DFT results

When an N atom (in C12H33N4Zr; bonded to 2 C and Zr; one of 3 alike) of reacted Zr(NEtMe)4 (turned into C12H33N4Zr (with H from the slab, on O)) on β-Si3N4 (0001) with surface densities of 6.0 nm⁻² for OH and 6.0 nm⁻² for NH (adsorbed at a surface density of 0.67 × 10¹⁴ per cm²) is calculated with r2SCAN ΔSCF on r2SCAN+rVV10 geometries (remark: its lab check passed, but had no case like this; the surface is metastable, as it has a lower form; other products may be lower), the core-level N 1s binding energy (from the vacuum level of the adsorbate-free surface, calibrated to one measured line) is 402.71 eV, the core-level N 1s binding-energy shift (relative to the substrate's own line) is -0.11 eV, the initial-state part of the N 1s shift (relative to the substrate's own line) is -0.28 eV and the final-state (screening) part of the N 1s shift (relative to the substrate's own line) is 0.17 eV.